DFT results

* N–Hf pair (neutral atoms, isolated), collision: head-on, energy: CM frame, electronic state: lowest found: scalar-relativistic LDA (remark: not checked against measurements) r_min(E = 300 eV) 0.653 angstrom, r_min(E = 1000 eV) 0.4546 angstrom, r_min(E = 3000 eV) 0.3064 angstrom
* dissociative electron attachment to gas-phase BOCl2 yielding O⁻ and BCl2: ωB97M-V//ωB97X-D3(BJ) (remark: not checked against measurements) thermodynamic threshold (T = 0 K) 4.44 eV
* surface dissociation step CH3CH2CH2C* + * → CH3CH2CHC* + H* on Al/Sc-terminated Al3Sc(111): harmonic transition-state theory on r2SCAN+rVV10//rev-vdW-DF2 (remark: the same calculation in rev-vdW-DF2 missed its lab check on barriers) 200 °C forward rate constant, log10(k/s⁻¹) 8.9, 300 °C forward rate constant, log10(k/s⁻¹) 9.7, 400 °C forward rate constant, log10(k/s⁻¹) 10.3, log10 of the reverse rate constant in s⁻¹ at 300 °C, per site at unit coverages 5.5
* shorted BaTiO3 FeCAP (P4mm phase, (001) orientation) with RuO2-terminated SrRuO3(001) on both sides, 21 cation planes thick, ending in BaO, cubic perovskite SrRuO3 strained to fit the film, abrupt single-domain model, planes counted from the interface that the polarization points away from: r2SCAN+rVV10 (remark: not checked against measurements) layer-averaged cation Bader charge (cation layer 1) 1.57 e, layer-averaged cation Bader charge (cation layer 2) 2.29 e, layer-averaged cation Bader charge (cation layer 3) 1.56 e, layer-averaged cation Bader charge (cation layer 4) 2.30 e, layer-averaged cation Bader charge (cation layer 5) 1.56 e, layer-averaged cation Bader charge (cation layer 6) 2.30 e
* MoSi2 in I4/mmm, tungsten dopant on a silicon site: r²SCAN W Bader charge 0.39 e, atomic magnetic moment of tungsten 0.0 Bohr magnetons, V_rel 7.1 Å^3, minimum W-Mo distance 2.61 angstrom, minimum W-Si distance 2.63 angstrom
* clean Ir(111), N atom (in C6H18N3Si; bonded to 2 C and Si, and to Ir of the surface; one of 2 alike) of reacted SiH(NMe2)3 (split into C6H18N3Si (on Ir) and H (on Ir)), adsorbed at an areal density of 0.98/nm²: r2SCAN ΔSCF on r2SCAN+rVV10 geometries (remark: not checked against measurements; other products may be lower) E_B(N 1s) + Φ(adsorbate-free surface) − E_B(N 1s, N bonded to 2 C and Si in gas-phase SiH(NMe2)3) 0.91 eV, initial-state part of the N 1s shift (relative to N bonded to 2 C and Si in gaseous SiH(NMe2)3, after adding the adsorbate-free surface's work function) 3.66 eV, final-state (screening) part of the N 1s shift (relative to N bonded to 2 C and Si in gaseous SiH(NMe2)3, after adding the adsorbate-free surface's work function) -2.75 eV
* otherwise clean, 2×1-reconstructed (001) face of silicon with rebonded steps of type SB, reaction Cl* + H* → HCl(g) (recombinative desorption) at the two atoms of the upper terrace's last dimer (Si-Cl and Si-H), 4.73 nm² supercell: HSE06-D3(BJ)//r2SCAN+rVV10 (remark: not checked against measurements; a structure isn't fully relaxed; its electronic state is in doubt; other bonds change too; the steps were kept buckled, though a level form with spins is lower in some methods) product desorption energy 0.12 eV
* reaction Ru(tmm)(CO)3(g) + 6 AlH3(N(CH3)3)(g) → RuAl6(s) + CH3C(CH2)CH3(g) + 6 N(CH3)3(g) + 3 CO(g) + 8 H2(g), tmm: trimethylenemethane: ωB97M(2) with measured sublimation enthalpies and rev-vdW-DF2's formation energy of the solid (remark: the same calculation in ωB97M-V missed its lab check) ΔH(298 K) of reaction -0.37 eV
* amorphous InGaZnO4 of low density (4.75 g/cm³), O atom (neighbours Ga at 1.85 Å (which has 4 O), Zn at 2.00 Å (4 O), In at 2.11 Å (5 O)), defect-free, quenched sample 1, 1 eV broadening, energy scale calibrated to ZnO's measured peak: r2SCAN with a full core hole (remark: not checked against measurements; a learned potential made the glass) O K-edge σ_abs at peak 1 of 3 1.08 Mb, O K-edge absorption cross section at the 2nd of 3 peaks 0.69 Mb, O K-edge XANES peak cross-section (peak 3 of 3) 0.65 Mb
* one Fe atom on free-standing pristine monolayer 1T-TiS2, where it lands: r2SCAN+rVV10 (remark: this method missed its lab check) absolute out-of-plane displacement from the sheet mid-plane 1.97 angstrom
* Al3Ir in P63/mmc, (0001)-oriented single crystal, current in the (0001) plane at 90° to [11-20], completely diffuse boundary scattering at the surfaces: r2SCAN + a Boltzmann size-effect model (remark: not checked against measurements; its bulk resistivity comes from a calculation that missed its lab check; the lattice has imaginary phonons at 295 K in one or more functionals) electrical resistivity as a 5 nm thin film at 295 K 69.0 uOhm cm, electrical resistivity as a 10 nm thin film at 295 K 47.2 uOhm cm, electrical resistivity as a 20 nm thin film at 295 K 35.1 uOhm cm
* intermediate of the gas-phase ligand exchange Ir(Me-amd)(CO)2 + BH3 → IrH(CO)2 + BH2N(C(CH3)(NCH3))(CH3), singlet, with both the old and the new bonds; Me-amd: N,N'-dimethylacetamidinate: ωB97X-D3(BJ) Ir-N bond length (bond that breaks during the reaction) 2.08 angstrom, bond order (Mayer) of the Ir–N bond broken on going from reactants to products 0.51, B-H bond length (bond that breaks during the reaction) 1.31 angstrom, bond order (Mayer) of the B–H bond broken on going from reactants to products 0.68, d(Ir–H) for the bond formed by the reaction 1.87 angstrom, Mayer bond order for the iridium–hydrogen bond established in the course of the reaction 0.29